First-principles data

When the MgTiAu4 (0 1 0) surface (space group Cmmm) (12.9 Å film) is calculated with PBEsol, the work function Φ is 5.0 eV.